Simulation summary

Crystal & Symmetry & Case & Functional & Remark & κ$_{L}$ (300 K, defect IFC perturbation only) [W m-1 K-1] \\
\hline
3C-SiC & F-43m & Cu on C's site, charge +3, Cu relaxed off the site, like an interstitial beside a vacancy, no free-carrier scattering, 1e20 defects/cm³ & r2SCAN + T-matrix and Boltzmann transport & this method missed its lab check on dopants that give free carriers; the defect's scattering is probably a little low; may not be converged in the phonon mesh & 217 \\